Calculated properties

[PET-OMat-S (machine-learned potential)] PbGeSi10 (P1): mean atomic volume = 22.0 Å^3/atom
[PBEsol] Ba2ZnMoO6 (Fm-3m), neutral vacant Mo site (VMo), 40-atom simulation cell: total magnetization of the cell = 2 μB, max. atomic spin moment m_s = 0.138 μB
[MACE-MPA-0+D3(BJ) (machine-learned potential)] Ga2AsP (Cm), (010)-oriented surface, slab thickness = 5.9 Å: surface energy = 0.85 J/m^2
[PBE] Ga2CS (R3m), (11-20)-oriented surface, slab thickness = 3.5 Å: electron affinity (EA) = 3.91 eV
[PBE] cubic K2PtBr6, (111)-oriented surface, slab thickness = 11.5 Å: theoretical band gap = 1.35 eV
[PW91] hexagonal BaVSe3: density of states within about 0.4 eV of the Fermi energy = 0.686 states/eV per atom, spin polarisation near the Fermi level = 60.48 %, max. atomic spin moment m_s = 1.015 μB
[PBEsol] Nb4AlC3 (P63/mmc), Hf substituting for Nb (3-fold site), 12.5% Hf: density of states within about 0.4 eV of the Fermi energy = 0.247 states/eV per atom
[LAK] WMo2 (P-3m1): density of states within about 0.4 eV of the Fermi energy = 0.502 states/eV per atom
[PBEsol] hexagonal-diamond Ge (P6_3/mmc), (10-10)-oriented surface, slab thickness 3.5 Å, H-passivated: theoretical band gap = 1.40 eV
[PBE+D3(BJ)] NbSSe (P6_3mc), 2D form, 1L (remark: doubtful): work function φ = 5.60 eV
[PBE+rVV10L] Li4RhH4 (I4/m), (001)-oriented surface, slab thickness = 4.1 Å: work function φ = 3.11 eV
[LDA (VWN)] MoSn2S6 (R-3), 2D form, 1L: theoretical band gap = 0.00 eV
[MACE-MPA-0 (machine-learned potential)] In4NPAs2 (P1), S on the N site (SN), 1 of 4 replaced: ΔE_sub = -1.89 eV
[r²SCAN] La4Pt4Bi3Sb (P-43m): mean atomic volume = 27.5 Å^3/atom
[PBE] CsCl-type YCu, (110)-oriented surface, slab thickness = 9.8 Å: average distance from each atom to its closest neighbor = 2.861 Å, extent of the slab's atomic coordinates along the surface normal = 7.462 Å, shortest interatomic distance d_min = 2.842 Å
[PBEsol] PdSe2 (Pa-3), P on the Se site (PSe), 1 of 16 replaced (remark: doubtful: it includes the strain energy of another functional's geometry): ΔE_sub = -0.20 eV